When an O atom (bonded to 1 In, 1 Ga and 1 Zn; to 2 In, 1 Ga and 1 Zn without the defect; 2.93 Å from the defect) at an O vacancy holding one H (charge -1; as H on metal; the missing O was bonded to 2 In and 2 Zn; nearest metals In at 1.5 Å, In at 2.1 Å, Zn at 2.5 Å, Zn at 2.6 Å and Ga at 3.9 Å) in low-density amorphous InGaZnO₄ (5.24 g/cm³) is calculated with r²SCAN (remark: not checked against measurements; a learned potential made the glass; metals trap two of the electrons, and in HSE06 such forms are almost never as stable as charge +1; without the cell's charged background, about 0.2 eV higher per unit of positive charge; with the core hole its sign may differ), the initial-state O 1s binding-energy shift (relative to its element's mean in the defect-free film) is 0.64 eV and the initial-state O 1s binding-energy shift (relative to the same atom without the defect) is -0.51 eV.